r2SCAN+rVV10 predicts that the ligand transfer F* + Al(C2H5)3 → C2H5* + AlF(C2H5)2, which hands C2H5 to a top Si atom (originally bonded to 3 O and 1 F) on a-SiO₂ with 4.1 F/nm² (1.45 nm² supercell) (remark: one patch of a glass that a learned potential made; the surface is metastable, as it has a lower form) has a QTAIM charge of the reacting Si atom in the transition state of 3.29 e, a QTAIM charge of the reacting F atom in the transition state of -0.93 e, a QTAIM charge of the reacting Al atom in the transition state of 2.40 e and a QTAIM charge of the reacting C atom in the transition state of -0.74 e.